Computed values

ωB97M-V//ωB97X-D3(BJ) predicts that gaseous BH2 (name: boron dihydride) has a B 2p share of the orbital emptied by vertical ionization of 74 %, a B 2s share of the orbital emptied by vertical ionization of 13 %, a H 1s share of the orbital emptied by vertical ionization of 4 %, a share of the orbital emptied by vertical ionization that lies outside the free atoms' occupied shells of 9 % and a root-mean-square radius of the orbital emptied by vertical ionization of 1.3 Å.
ωB97M-V//ωB97X-D3(BJ) predicts that gaseous BH(NEt2) (name: (diethylamido)hydridoboron) has a B 2p share of the orbital emptied by vertical ionization of 65 %, a B 2s share of the orbital emptied by vertical ionization of 17 %, a H 1s share of the orbital emptied by vertical ionization of 5 %, a share of the orbital emptied by vertical ionization that lies outside the free atoms' occupied shells of 6 % and a root-mean-square radius of the orbital emptied by vertical ionization of 1.5 Å.
ωB97M-V//ωB97X-D3(BJ) gives gaseous BH(OtBu) (name: (tert-butoxo)hydridoboron) a B 2p share of the orbital emptied by vertical ionization of 49 %, a B 2s share of the orbital emptied by vertical ionization of 21 %, a O 2p share of the orbital emptied by vertical ionization of 10 %, a H 1s share of the orbital emptied by vertical ionization of 6 %, a share of the orbital emptied by vertical ionization that lies outside the free atoms' occupied shells of 9 % and a root-mean-square radius of the orbital emptied by vertical ionization of 1.5 Å.
ωB97M-V//ωB97X-D3(BJ) gives gaseous BMe2(NMe3) (name: dimethyl(trimethylamine)boron) a B 2p share of the orbital emptied by vertical ionization of 64 %, a H 1s share of the orbital emptied by vertical ionization of 15 %, a B 2s share of the orbital emptied by vertical ionization of 8 %, a share of the orbital emptied by vertical ionization that lies outside the free atoms' occupied shells of 8 % and a root-mean-square radius of the orbital emptied by vertical ionization of 1.8 Å.
ωB97M-V//ωB97X-D3(BJ) predicts that gaseous B(OEt)2 (name: diethoxoboron) has a B 2p share of the orbital emptied by vertical ionization of 40 %, a B 2s share of the orbital emptied by vertical ionization of 31 %, a O 2p share of the orbital emptied by vertical ionization of 13 %, a C 2p share of the orbital emptied by vertical ionization of 6 %, a share of the orbital emptied by vertical ionization that lies outside the free atoms' occupied shells of 6 % and a root-mean-square radius of the orbital emptied by vertical ionization of 1.5 Å.
ωB97M-V//ωB97X-D3(BJ) gives gaseous BHBr (name: bromohydridoboron) a B 2p share of the orbital emptied by vertical ionization of 48 %, a Br 4p share of the orbital emptied by vertical ionization of 19 %, a B 2s share of the orbital emptied by vertical ionization of 19 %, a H 1s share of the orbital emptied by vertical ionization of 4 %, a share of the orbital emptied by vertical ionization that lies outside the free atoms' occupied shells of 9 % and a root-mean-square radius of the orbital emptied by vertical ionization of 1.6 Å.